DFT results

crystal; space group; case; method; remark; result
intermetallic La3AuIn2; P4/mmm, no. 123; -; LDA; -; enthalpy of formation -0.6 eV per atom
magnesium zinc nitride (Mg6Zn2N); Fm-3m, no. 225; -; r2SCAN+rVV10; -; enthalpy of formation -0.2 eV per atom
calcium magnesium selenide (CaMg3Se4); Cm, no. 8; -; r²SCAN; -; "direction-averaged optical dielectric constant 4.140; orientationally averaged refractive index in the long-wavelength limit 2.035"
AuAg2TeSe3Br; Cm, no. 8; -; SCAN; doubtful: it includes the strain energy of another functional's geometry; enthalpy of formation -0.1 eV per atom
indium chromium nickel oxide (In3CrNi2O6); C2/m, no. 12; -; r²SCAN; -; enthalpy of formation -1.3 eV per atom
B2AsP; P3m1, no. 156; (4,4) superlattice; PBEsol; -; computed electronic band gap 0.6 eV
ordered In0.75Al0.25P0.5As0.5; P3m1, no. 156; uniaxial [1-100] strain of -4.5%, laterally clamped; CHGNet 0.3.0 (machine-learned potential); -; "elastic strain energy 9.049 meV atom⁻¹; tension-positive uniaxial stress -2.704 GPa"
ordered Sc0.75Al0.25N; I4/mmm, no. 139; +0.5% (001) biaxial strain; HSE06; -; V/N 11 A^3/atom